Simulation summary

1. BaMg2AgIn (No. 107): vdW-DF computed band gap E_g 0.00 eV
2. Ca2Pb3O8 (No. 12): SevenNet-0 (machine-learned potential) lowest optical phonon frequency at Γ (imaginary shown as negative) 64.22 cm⁻¹
3. ordered Sr0.5Ca0.5O2 (No. 5), +3% isotropic strain within the (001) plane: r²SCAN a-axis length 7.232 Å, unit-cell edge length b 3.853 Å, lattice constant c 7.125 Å, theoretical density 3.685 g/cm^3, avg. NN distance r_NN 1.827 Å, shortest Sr nearest-neighbour distance 2.536 Å
4. InAl3Bi4 (Cm): GGA-PBEsol V/N 33.4 Å³ per atom